First-principles data

When rhombohedral AlSc₃O₆ (space group R3, #146) is calculated with MACE-MPA-0 (machine-learned potential), the energy of formation is -3.51 eV/atom.
When rhombohedral Ga₃Al₄P₆Bi (space group R3m, #160) is calculated with GGA-PBEsol, the bulk modulus is 76 GPa.
When monoclinic SnGeSi₆ (space group Pm, #6) is calculated with HSE, the calculated band gap is 0.44 eV.
When Ag2HgCl2Br2 (space group C2) (+3.38% shear strain between [001] and [010]) is calculated with r²SCAN, the calculated band gap is 1.60 eV.